Cd2ZnTe3 in #36, (110) face, 8.8 Å film | RPBE | calculated energy band gap: 1.9 eV
CdBeSeTe in P3m1, (11-20) surface, 10.4 Å film | PBE0@PBE | calculated energy band gap: 3.1 eV
Al3PAs2 in #119, (100) face, 7.9 Å film | r2SCAN meta-GGA | calculated energy band gap: 1.5 eV
In5As4Sb in #119, (100) face, 8.8 Å film | DFT (PBEsol) | calculated energy band gap: 0.7 eV